Relaxed structures from a DFT study of a C dangling bond (backed by three Si) near the interface of SiO2 on the polar faces of 4H-SiC (model 3)

They can include metastable forms and reference structures, such as a clean host or a free molecule. Learned potentials proposed many of the starting structures, and made any amorphous part.

A reaction's end (C91H9O62Si119, charge +1), relaxed in r2SCAN:
281
Lattice="11.0972 0 0 -0.4268 11.089 0 -0.2774 0.1456 26.3739" pbc="T T T"
C 1.252 5.113 0.544
C 4.132 4.5 0.592
C 3.275 7.498 0.567
C 0.038 0.055 0.735
C 8.026 0.788 0.657
C 5.023 1.529 0.683
C 1.954 2.185 0.747
C 10.109 3.006 0.711
C 7.131 3.764 0.664
C 6.31 6.708 0.744
C 5.507 9.65 0.661
C 9.289 5.96 0.778
C 0.339 8.172 0.776
C 8.51 8.983 0.806
C 2.412 10.415 0.826
Si 3.717 2.755 1.23
Si 2.911 5.768 1.242
Si 9.757 1.253 1.268
Si 6.732 2.025 1.298
Si 0.688 3.45 1.339
Si 8.831 4.228 1.319
Si 5.854 4.98 1.298
Si 8.008 7.216 1.341
Si 5.018 7.952 1.289
Si 4.189 10.889 1.272
Si -0.225 6.564 1.426
Si 2.042 8.667 1.369
Si 10.218 9.464 1.404
Si 7.169 10.187 1.358
Si 1.624 0.539 1.613
C 2.875 5.732 3.146
C 9.726 1.275 3.188
C 6.723 2.021 3.186
C 3.719 2.762 3.152
C 0.739 3.504 3.211
C 8.848 4.236 3.204
C 5.857 4.981 3.183
C -0.089 6.447 3.238
C 8.013 7.216 3.219
C 5.007 7.942 3.183
C 2.038 8.668 3.247
C 7.163 10.163 3.229
C 4.166 10.89 3.185
C 10.176 9.426 3.274
C 1.612 0.544 3.399
Si 6.298 0.298 3.844
Si 8.431 2.504 3.834
Si 5.435 3.255 3.815
Si 2.458 4 3.817
Si 7.569 5.473 3.837
Si 4.584 6.217 3.821
Si 6.718 8.436 3.846
Si 3.343 1.048 3.881
Si 0.306 1.787 3.902
Si 10.552 4.72 3.862
Si 1.625 6.951 3.868
Si 9.709 7.709 3.884
Si 3.744 9.173 3.856
Si 0.767 9.889 3.945
Si 8.873 10.654 3.872
C 6.299 0.293 5.733
C 8.434 2.51 5.727
C 5.44 3.255 5.71
C 2.459 4.001 5.717
C 10.569 4.739 5.744
C 7.575 5.474 5.725
C 4.582 6.215 5.714
C 6.72 8.426 5.734
C 3.738 9.173 5.747
C 3.328 1.045 5.763
C 0.318 1.788 5.776
C 1.609 6.949 5.75
C 9.72 7.691 5.761
C 0.76 9.9 5.81
C 8.868 10.646 5.757
Si 5.862 4.982 6.348
Si 1.611 0.553 6.406
Si 9.71 1.284 6.385
Si 6.721 2.02 6.35
Si 3.74 2.773 6.367
Si 0.757 3.513 6.385
Si 8.859 4.241 6.359
Si 2.886 5.719 6.374
Si -0.095 6.462 6.391
Si 8.003 7.198 6.37
Si 5.011 7.935 6.37
Si 2.041 8.67 6.411
Si 10.143 9.416 6.415
Si 7.154 10.148 6.372
Si 4.171 10.894 6.383
C 6.719 2.017 8.227
C 3.732 2.772 8.244
C 8.87 4.247 8.234
C 5.861 4.984 8.229
C 8.013 7.201 8.247
C 1.604 0.553 8.293
C 9.715 1.278 8.255
C 0.76 3.512 8.268
C 2.881 5.722 8.259
C -0.091 6.473 8.273
C 5.008 7.931 8.254
C 2.034 8.672 8.294
C 10.144 9.417 8.298
C 7.155 10.139 8.254
C 4.161 10.89 8.26
Si 7.153 3.752 8.838
Si 10.988 0.056 8.934
Si 8.006 0.781 8.866
Si 5.002 1.535 8.874
Si 2.039 2.281 8.921
Si 10.145 3.002 8.878
Si 4.151 4.488 8.89
Si 1.18 5.237 8.916
Si 9.298 5.977 8.884
Si 6.306 6.71 8.871
Si 3.306 7.437 8.925
Si 0.328 8.194 8.949
Si 8.441 8.914 8.924
Si 5.443 9.656 8.887
Si 2.456 10.401 8.92
C 8 0.769 10.735
C 7.158 3.754 10.698
C 6.315 6.714 10.746
C 10.98 0.064 10.841
C 4.991 1.534 10.754
C 2.042 2.288 10.826
C 10.146 2.992 10.753
C 4.143 4.489 10.78
C 1.174 5.241 10.812
C 9.315 5.982 10.766
C 3.296 7.432 10.831
C 8.452 8.904 10.834
C 5.44 9.649 10.768
C 2.452 10.406 10.81
C 0.334 8.209 10.865
Si 6.719 2.021 11.289
Si 8.877 4.246 11.316
Si 5.872 4.985 11.313
Si 1.604 0.559 11.445
Si 9.664 1.292 11.432
Si 0.736 3.515 11.418
Si 8.021 7.158 11.443
Si 5.021 7.918 11.397
Si 7.151 10.137 11.393
Si 4.169 10.891 11.396
Si 3.758 2.779 11.472
Si 2.87 5.702 11.48
Si -0.089 6.478 11.47
Si 2.047 8.697 11.497
Si 10.147 9.437 11.522
C 6.713 2.001 13.097
C 8.903 4.257 13.136
C 5.854 4.99 13.128
C 1.604 0.592 13.326
C 0.706 3.522 13.296
C 5.026 7.885 13.269
C 7.138 10.113 13.266
C 4.188 10.887 13.277
C 9.611 1.302 13.356
C 3.79 2.785 13.45
C 2.863 5.68 13.437
C -0.065 6.49 13.387
C 8.025 7.114 13.368
C 2.079 8.726 13.43
C 10.153 9.464 13.483
Si 6.321 0.337 13.778
Si 0.237 1.799 13.85
Si 3.359 1.028 13.923
Si 8.281 2.657 13.866
Si 5.645 3.304 13.896
Si 10.51 4.762 13.893
Si 7.534 5.269 13.889
Si 4.63 6.143 13.871
Si 6.737 8.356 13.853
Si 2.386 3.918 14.047
Si 1.649 7 14.04
Si 9.713 7.687 14.024
Si 3.852 9.165 13.969
Si 8.775 10.664 14.005
Si 0.805 9.997 14.075
C 7.161 3.732 15.115
O 6.442 0.558 15.394
O 3.423 0.849 15.546
O 0.09 1.87 15.462
O 10.203 4.827 15.523
O 4.85 5.941 15.482
H 9.7 7.654 15.506
O 6.697 8.255 15.478
O 4.219 9.15 15.601
O 8.453 10.679 15.639
O 2.049 3.642 15.68
O 1.776 7.2 15.675
O 1.016 10.246 15.72
H 7.167 3.726 16.2
Si 1.015 2.65 16.53
Si 5.54 8.749 16.502
Si 7.105 11.104 16.459
Si 2.402 0.171 16.601
Si 10.508 4.883 17.109
Si 4.702 6.047 17.08
Si 1.861 6.756 17.23
O 1.707 1.449 17.346
O 6.292 9.954 17.288
O 7.908 1.204 17.467
O 0.007 3.434 17.523
O 0.575 5.887 17.502
O 3.168 5.862 17.494
O 5.195 7.537 17.515
O 5.51 4.868 17.81
O 2.732 10.534 17.818
O 9.316 5.484 18.036
O 1.835 7.856 18.417
Si 7.604 1.669 18.961
O 7.036 3.179 19.016
Si 5.726 4.103 19.214
Si 9.632 6.266 19.448
O 10.512 7.646 19.429
Si 2.59 10.53 19.43
O 4.467 3.175 19.64
O 6.541 0.676 19.696
Si 0.915 8.219 19.712
O 9.002 1.619 19.782
O 1.165 9.828 19.843
O 3.842 9.614 19.925
O 8.188 6.672 20.031
O 3.075 0.934 20.077
O 5.986 5.212 20.361
O 10.433 5.172 20.363
O 5.889 7.869 20.52
Si 3.859 2.175 20.77
Si 6.778 6.55 20.795
Si 4.787 8.934 21.044
O 1.365 7.614 21.164
Si 6.291 0.597 21.306
Si 9.059 1.696 21.386
O 5.043 1.545 21.685
O 2.936 3.038 21.779
O 9.417 3.19 21.847
Si 10.365 4.493 21.823
O 5.59 10.156 21.767
O 10.14 0.666 21.997
O 7.619 1.224 21.994
O 2.809 5.693 22.097
O 3.823 8.126 22.057
Si 2.476 7.271 22.283
O 7.114 6.39 22.382
O 0.701 4.138 22.46
Si 2.303 4.25 22.622
O 9.664 5.566 22.791
O 8.747 9.636 23.25
Si 8.27 6.002 23.427
Si 9.508 11.059 23.428
O 2.02 7.585 23.856
O -0.12 11.018 24.105
O 2.707 4.206 24.221
O 8.679 7.279 24.32
Si 8.066 8.742 24.411
O 9.046 0.825 24.469
O 7.791 4.923 24.511
O 6.46 8.622 24.524
O 5.295 4.135 24.591
O 7.162 2.436 24.654
O 3.962 9.127 24.673
O 5.964 11.112 24.654
O 4.105 6.419 24.755
Si 3.181 7.741 25.023
Si 3.942 4.835 25.089
Si 7.602 0.993 25.173
Si 6.773 3.881 25.181
Si 5.39 9.684 25.175
Si 0.821 0.398 25.547
O 1.355 1.979 25.701
O 8.556 9.433 25.787
O 1.744 10.555 25.779
H 4.753 1.657 25.957
H 9.867 3.169 25.986
H 1.34 4.753 25.998
H 6.056 6.857 26.023
H 9.039 6.151 26.063
H 0.033 8.331 26.053
H 0.333 5.894 26.271

A reaction's end (C91H9O62Si119, charge +1), relaxed in r2SCAN:
281
Lattice="11.0972 0 0 -0.4268 11.089 0 -0.2774 0.1456 26.3739" pbc="T T T"
C 4.114 4.493 0.588
C 3.26 7.483 0.578
C 0.031 0.054 0.74
C 8.021 0.785 0.663
C 5.016 1.523 0.687
C 1.952 2.18 0.746
C 10.119 3.003 0.738
C 7.115 3.755 0.672
C 1.145 5.21 0.722
C 6.291 6.705 0.744
C 5.501 9.642 0.668
C 0.322 8.18 0.773
C 8.503 8.994 0.808
C 2.404 10.41 0.829
C 9.271 5.959 1.047
Si 3.708 2.752 1.229
Si 9.758 1.251 1.274
Si 6.721 2.014 1.302
Si 0.716 3.492 1.335
Si 8.815 4.189 1.309
Si 5.833 4.977 1.297
Si 2.863 5.738 1.252
Si -0.075 6.465 1.346
Si 7.977 7.24 1.328
Si 4.992 7.944 1.292
Si 4.18 10.882 1.273
Si 2.025 8.658 1.366
Si 10.22 9.45 1.402
Si 7.156 10.189 1.366
Si 1.615 0.542 1.616
C 9.72 1.271 3.195
C 6.715 2.02 3.19
C 3.714 2.762 3.157
C 0.739 3.498 3.223
C 8.846 4.248 3.227
C 5.848 4.981 3.185
C 2.876 5.729 3.165
C 8.007 7.216 3.238
C 4.997 7.942 3.189
C 7.154 10.166 3.236
C 4.159 10.889 3.19
C -0.111 6.458 3.255
C 2.031 8.668 3.252
C 10.169 9.425 3.276
C 1.605 0.543 3.403
Si 6.288 0.298 3.848
Si 8.425 2.49 3.833
Si 5.426 3.255 3.817
Si 2.453 4 3.826
Si 7.555 5.476 3.84
Si 4.573 6.216 3.828
Si 6.699 8.446 3.847
Si 3.336 1.048 3.883
Si 0.303 1.79 3.906
Si 10.563 4.731 3.863
Si 1.618 6.949 3.866
Si 9.718 7.705 3.881
Si 3.733 9.172 3.858
Si 0.76 9.888 3.945
Si 8.869 10.65 3.875
C 6.293 0.296 5.738
C 8.43 2.517 5.729
C 5.434 3.258 5.714
C 2.455 4.001 5.727
C 7.569 5.478 5.732
C 4.577 6.217 5.722
C 6.715 8.428 5.739
C 3.323 1.046 5.767
C 0.314 1.789 5.782
C 10.566 4.741 5.753
C 1.601 6.952 5.758
C 9.712 7.696 5.768
C 3.732 9.175 5.751
C 0.754 9.903 5.814
C 8.862 10.649 5.762
Si 1.606 0.555 6.409
Si 9.71 1.286 6.386
Si 6.712 2.024 6.352
Si 3.734 2.774 6.372
Si 0.754 3.513 6.389
Si 8.855 4.245 6.361
Si 5.854 4.985 6.353
Si 2.881 5.719 6.377
Si -0.102 6.467 6.394
Si 7.999 7.203 6.373
Si 5.003 7.936 6.374
Si 2.034 8.674 6.413
Si 10.138 9.419 6.418
Si 7.15 10.153 6.375
Si 4.164 10.896 6.387
C 6.716 2.023 8.23
C 3.728 2.776 8.25
C 8.866 4.252 8.238
C 5.857 4.989 8.234
C 1.6 0.557 8.298
C 9.71 1.284 8.258
C 0.756 3.517 8.274
C 2.876 5.728 8.265
C -0.096 6.478 8.28
C 8.008 7.206 8.253
C 5.004 7.936 8.259
C 2.03 8.677 8.298
C 10.139 9.422 8.303
C 7.151 10.143 8.258
C 4.157 10.894 8.264
Si 7.149 3.757 8.841
Si 10.984 0.061 8.937
Si 8.002 0.786 8.868
Si 4.997 1.539 8.878
Si 2.035 2.286 8.926
Si 10.141 3.007 8.882
Si 4.147 4.492 8.894
Si 1.175 5.242 8.921
Si 9.293 5.983 8.889
Si 6.301 6.715 8.876
Si 3.301 7.442 8.93
Si 8.437 8.919 8.928
Si 5.439 9.66 8.892
Si 2.452 10.405 8.924
Si 0.324 8.2 8.954
C 7.996 0.775 10.737
C 7.155 3.761 10.702
C 10.976 0.071 10.844
C 4.988 1.541 10.758
C 2.038 2.295 10.83
C 10.141 2.999 10.758
C 4.14 4.496 10.784
C 1.171 5.248 10.818
C 9.311 5.989 10.772
C 6.311 6.721 10.752
C 3.293 7.439 10.837
C 8.448 8.911 10.838
C 5.436 9.655 10.773
C 2.448 10.412 10.815
C 0.33 8.216 10.87
Si 6.715 2.028 11.292
Si 8.873 4.253 11.322
Si 5.868 4.992 11.318
Si 1.599 0.566 11.449
Si 9.66 1.299 11.435
Si 0.733 3.523 11.423
Si 8.017 7.166 11.448
Si 5.017 7.925 11.404
Si 7.147 10.144 11.397
Si 4.165 10.898 11.4
Si 3.754 2.786 11.477
Si 2.867 5.709 11.488
Si -0.092 6.486 11.475
Si 2.044 8.704 11.504
Si 10.143 9.444 11.525
C 6.71 2.01 13.099
C 8.901 4.266 13.142
C 5.851 4.998 13.133
C 1.6 0.601 13.329
C 0.703 3.53 13.3
C 5.023 7.893 13.275
C 7.135 10.122 13.268
C 4.184 10.896 13.28
C 9.607 1.31 13.357
C 2.863 5.687 13.447
C -0.066 6.5 13.391
C 8.022 7.122 13.374
C 2.076 8.733 13.437
C 3.786 2.794 13.454
C 10.15 9.472 13.485
Si 6.318 0.346 13.78
Si 3.355 1.038 13.927
Si 0.233 1.807 13.854
Si 8.278 2.664 13.87
Si 5.643 3.311 13.901
Si 10.509 4.773 13.9
Si 7.531 5.277 13.895
Si 4.631 6.151 13.883
Si 6.734 8.366 13.859
Si 1.648 7.007 14.049
Si 9.711 7.696 14.028
Si 3.85 9.175 13.975
Si 8.773 10.672 14.006
Si 2.381 3.926 14.056
Si 0.802 10.005 14.08
C 7.159 3.739 15.119
O 6.443 0.57 15.394
O 3.416 0.865 15.548
O 0.078 1.88 15.465
O 10.207 4.851 15.528
O 4.867 5.953 15.493
H 9.699 7.665 15.511
O 6.696 8.274 15.484
O 4.219 9.167 15.605
O 8.454 10.687 15.638
O 2.037 3.648 15.687
O 1.779 7.201 15.684
O 1.013 10.257 15.724
H 7.166 3.733 16.205
Si 0.998 2.66 16.537
Si 5.54 8.772 16.508
Si 7.109 11.12 16.459
Si 2.397 0.184 16.605
Si 10.508 4.907 17.117
Si 4.724 6.068 17.094
Si 1.879 6.757 17.24
O 1.694 1.458 17.349
O 6.295 9.976 17.292
O 7.922 1.228 17.453
O -0.017 3.444 17.524
O 0.6 5.878 17.521
O 3.189 5.865 17.498
O 5.195 7.565 17.524
O 5.558 4.917 17.839
O 2.741 10.548 17.811
O 9.319 5.543 18.024
O 1.856 7.865 18.418
Si 7.639 1.689 18.953
O 7.098 3.209 19.013
Si 5.787 4.131 19.23
Si 9.632 6.33 19.437
O 10.526 7.7 19.411
Si 2.627 10.549 19.425
O 4.529 3.19 19.627
O 6.561 0.71 19.685
Si 0.938 8.239 19.713
O 9.039 1.601 19.765
O 3.893 9.643 19.905
O 1.211 9.843 19.857
O 8.195 6.74 20.032
O 3.114 0.958 20.056
O 6.054 5.211 20.404
O 10.419 5.238 20.353
O 5.888 7.861 20.572
Si 3.9 2.197 20.752
Si 6.815 6.569 20.841
Si 4.807 8.965 21.053
O 1.372 7.611 21.159
Si 6.321 0.626 21.297
Si 9.096 1.705 21.369
O 5.067 1.561 21.683
O 2.979 3.075 21.742
O 9.479 3.205 21.788
Si 10.394 4.534 21.798
O 5.633 10.184 21.758
O 10.14 0.649 22.002
O 7.644 1.272 21.977
O 2.894 5.738 22.085
O 3.805 8.211 22.066
Si 2.494 7.301 22.283
O 0.765 4.215 22.352
O 7.187 6.418 22.424
Si 2.356 4.294 22.58
O 9.7 5.56 22.827
O 8.772 9.584 23.256
Si 9.501 11.029 23.426
Si 8.32 5.997 23.493
O 2.019 7.587 23.852
H 10.168 3.009 24.137
O -0.131 11.008 24.113
O 2.718 4.208 24.182
H -0.21 3.075 24.306
O 8.693 7.252 24.442
Si 8.073 8.721 24.435
O 9.011 0.777 24.453
O 7.823 4.898 24.549
O 6.462 8.614 24.523
O 5.299 4.148 24.598
O 7.157 2.425 24.661
O 3.957 9.113 24.689
O 5.937 11.107 24.663
O 4.096 6.416 24.765
Si 3.165 7.731 25.036
Si 3.925 4.829 25.087
Si 7.585 0.976 25.177
Si 6.77 3.872 25.187
Si 5.385 9.669 25.18
Si 0.818 0.385 25.553
O 1.378 1.956 25.706
O 8.523 9.467 25.795
O 1.74 10.54 25.784
H 4.746 1.651 25.961
H 9.862 3.171 26.018
H 0.822 5.348 25.997
H 6.03 6.859 26.023
H 0.051 8.337 26.049

A reaction's end (C91H9O62Si119, charge +1), relaxed in HSE06:
281
Lattice="11.0972 0 0 -0.4268 11.089 0 -0.2774 0.1456 26.3739" pbc="T T T"
C 4.122 4.497 0.609
C 1.248 5.114 0.57
C 3.275 7.496 0.579
C 8.026 0.787 0.674
C 5.02 1.529 0.703
C 10.107 3.006 0.731
C 7.125 3.763 0.682
C 5.506 9.65 0.68
C 0.037 0.056 0.752
C 1.949 2.183 0.76
C 9.286 5.958 0.791
C 6.307 6.708 0.763
C 0.34 8.17 0.792
C 8.512 8.978 0.816
C 2.407 10.416 0.832
Si 9.756 1.253 1.286
Si 6.729 2.024 1.315
Si 3.712 2.752 1.251
Si 8.826 4.228 1.334
Si 5.847 4.979 1.313
Si 2.908 5.768 1.26
Si 5.016 7.951 1.305
Si 4.185 10.888 1.288
Si 0.685 3.449 1.361
Si -0.227 6.562 1.441
Si 8.006 7.215 1.36
Si 2.043 8.667 1.381
Si 10.218 9.462 1.42
Si 7.17 10.184 1.371
Si 1.623 0.539 1.631
C 9.725 1.274 3.202
C 6.722 2.02 3.2
C 3.717 2.762 3.167
C 0.738 3.503 3.228
C 8.846 4.235 3.217
C 5.854 4.979 3.195
C 2.874 5.732 3.16
C 8.012 7.215 3.235
C 5.005 7.942 3.196
C 7.163 10.161 3.24
C 4.164 10.889 3.198
C -0.09 6.445 3.252
C 2.038 8.668 3.258
C 10.176 9.425 3.287
C 1.611 0.543 3.416
Si 8.43 2.503 3.844
Si 5.433 3.254 3.826
Si 2.457 4 3.83
Si 7.567 5.472 3.847
Si 4.582 6.216 3.832
Si 6.297 0.296 3.852
Si 3.343 1.047 3.893
Si 0.305 1.786 3.915
Si 10.55 4.719 3.874
Si 1.624 6.951 3.878
Si 9.709 7.708 3.894
Si 6.716 8.435 3.856
Si 3.744 9.172 3.867
Si 8.872 10.652 3.882
Si 0.767 9.888 3.955
C 6.299 0.292 5.738
C 8.434 2.51 5.733
C 5.439 3.254 5.717
C 2.458 4.001 5.725
C 7.574 5.473 5.732
C 4.581 6.215 5.721
C 6.719 8.426 5.74
C 3.327 1.044 5.771
C 0.318 1.788 5.784
C 10.569 4.739 5.751
C 1.609 6.95 5.757
C 9.72 7.691 5.767
C 3.737 9.172 5.753
C 0.76 9.9 5.818
C 8.867 10.645 5.764
Si 1.61 0.553 6.41
Si 9.71 1.283 6.388
Si 6.72 2.02 6.353
Si 3.739 2.773 6.371
Si 0.757 3.513 6.39
Si 8.858 4.24 6.362
Si 5.861 4.981 6.351
Si 2.886 5.719 6.378
Si -0.095 6.462 6.394
Si 8.003 7.197 6.372
Si 5.011 7.934 6.374
Si 2.041 8.669 6.415
Si 10.143 9.416 6.419
Si 7.154 10.147 6.375
Si 4.17 10.893 6.387
C 6.719 2.017 8.227
C 3.731 2.772 8.245
C 8.871 4.247 8.234
C 5.86 4.984 8.229
C 8.014 7.202 8.246
C 1.604 0.553 8.295
C 9.715 1.278 8.255
C 0.761 3.513 8.27
C 2.881 5.723 8.26
C -0.09 6.474 8.274
C 5.008 7.931 8.255
C 2.034 8.672 8.295
C 10.144 9.417 8.3
C 7.156 10.138 8.254
C 4.161 10.89 8.261
Si 7.154 3.752 8.833
Si 10.988 0.056 8.933
Si 8.007 0.78 8.862
Si 5.001 1.535 8.871
Si 2.04 2.282 8.921
Si 10.146 3.001 8.875
Si 4.151 4.488 8.888
Si 1.18 5.238 8.914
Si 9.299 5.978 8.881
Si 6.307 6.711 8.867
Si 3.306 7.437 8.924
Si 0.329 8.195 8.949
Si 8.442 8.914 8.923
Si 5.443 9.655 8.885
Si 2.457 10.401 8.919
C 8.001 0.768 10.727
C 4.991 1.534 10.748
C 10.147 2.991 10.747
C 7.16 3.754 10.69
C 6.316 6.715 10.737
C 10.981 0.065 10.836
C 2.043 2.289 10.822
C 4.142 4.489 10.774
C 1.175 5.242 10.806
C 9.318 5.983 10.759
C 3.296 7.432 10.826
C 8.454 8.903 10.828
C 5.441 9.649 10.763
C 2.453 10.406 10.806
C 0.335 8.21 10.861
Si 6.72 2.021 11.275
Si 8.879 4.247 11.304
Si 5.872 4.985 11.299
Si 1.604 0.56 11.437
Si 9.664 1.293 11.425
Si 0.737 3.517 11.409
Si 8.022 7.157 11.433
Si 5.022 7.918 11.387
Si 7.153 10.137 11.383
Si 4.17 10.891 11.388
Si 3.76 2.779 11.467
Si 2.87 5.703 11.474
Si -0.088 6.479 11.462
Si 2.049 8.698 11.492
Si 10.148 9.438 11.514
C 6.714 2 13.08
C 8.907 4.259 13.121
C 5.854 4.991 13.109
C 1.605 0.596 13.315
C 9.608 1.306 13.345
C 0.707 3.525 13.284
C 5.027 7.883 13.255
C 7.14 10.112 13.252
C 4.19 10.887 13.267
C 3.795 2.787 13.44
C 2.863 5.681 13.427
C -0.062 6.493 13.376
C 8.027 7.108 13.353
C 2.082 8.728 13.422
C 10.155 9.466 13.469
Si 6.325 0.336 13.764
Si 0.237 1.803 13.834
Si 8.28 2.66 13.846
Si 6.74 8.353 13.833
Si 3.36 1.029 13.912
Si 5.649 3.305 13.875
Si 10.512 4.767 13.883
Si 7.535 5.267 13.867
Si 4.632 6.141 13.856
Si 2.388 3.918 14.032
Si 1.65 7.003 14.03
Si 9.713 7.688 14.006
Si 3.858 9.165 13.956
Si 8.777 10.666 13.989
Si 0.808 10.001 14.063
C 7.161 3.734 15.087
O 6.454 0.56 15.376
O 0.088 1.879 15.444
O 3.422 0.847 15.532
O 10.205 4.841 15.512
O 4.855 5.933 15.464
H 9.694 7.659 15.487
O 6.71 8.25 15.455
O 4.235 9.143 15.583
O 8.459 10.679 15.621
O 2.049 3.641 15.66
O 1.77 7.206 15.665
O 1.015 10.254 15.705
H 7.164 3.728 16.171
Si 7.112 11.1 16.44
Si 1.013 2.658 16.508
Si 5.556 8.741 16.478
Si 2.396 0.178 16.587
Si 10.515 4.894 17.097
Si 4.709 6.045 17.06
Si 1.863 6.768 17.22
O 1.702 1.458 17.323
O 6.304 9.946 17.261
O 7.909 1.194 17.454
O 0.01 3.443 17.502
O 0.585 5.889 17.492
O 3.175 5.883 17.476
O 5.218 7.528 17.489
O 5.5 4.858 17.794
O 2.714 10.547 17.813
O 9.333 5.493 18.034
O 1.831 7.859 18.413
Si 7.604 1.66 18.946
O 7.034 3.167 18.996
Si 5.73 4.1 19.198
Si 9.632 6.282 19.444
O 10.52 7.653 19.431
Si 2.584 10.541 19.424
O 4.472 3.183 19.642
O 6.539 0.676 19.682
Si 0.921 8.225 19.713
O 8.999 1.596 19.768
O 1.167 9.832 19.842
O 3.836 9.627 19.92
O 8.184 6.705 20
O 3.07 0.945 20.071
O 6.008 5.215 20.331
O 10.406 5.196 20.384
O 5.876 7.867 20.511
Si 3.858 2.181 20.765
Si 6.782 6.559 20.772
Si 4.783 8.94 21.032
O 1.373 7.624 21.164
Si 6.29 0.598 21.289
Si 9.062 1.675 21.37
O 5.041 1.541 21.67
O 5.594 10.159 21.746
O 2.945 3.048 21.778
O 9.446 3.162 21.816
Si 10.361 4.482 21.824
O 10.128 0.642 22
O 7.616 1.228 21.974
O 3.822 8.14 22.05
O 2.811 5.702 22.103
Si 2.482 7.28 22.285
O 0.708 4.147 22.442
O 7.128 6.389 22.354
Si 2.305 4.258 22.619
O 9.642 5.502 22.832
O 8.777 9.624 23.276
Si 8.25 5.992 23.427
Si 9.511 11.057 23.441
O 2.038 7.589 23.86
O -0.119 11.05 24.12
O 2.695 4.211 24.222
O 8.677 7.27 24.307
Si 8.082 8.736 24.429
O 9.032 0.805 24.479
O 7.721 4.955 24.523
O 6.477 8.639 24.547
O 5.266 4.089 24.623
O 7.185 2.445 24.673
O 3.978 9.113 24.692
O 5.952 11.122 24.683
O 4.105 6.403 24.775
Si 3.192 7.732 25.034
Si 3.926 4.821 25.105
Si 7.598 0.996 25.191
Si 6.753 3.877 25.2
Si 5.397 9.686 25.197
Si 0.821 0.408 25.568
O 1.356 1.983 25.735
O 8.574 9.399 25.814
O 1.741 10.567 25.803
H 4.749 1.657 25.979
H 9.867 3.169 26.008
H 1.332 4.751 26.025
H 6.053 6.858 26.043
H 9.032 6.154 26.077
H 0.035 8.329 26.071
H 0.329 5.896 26.297
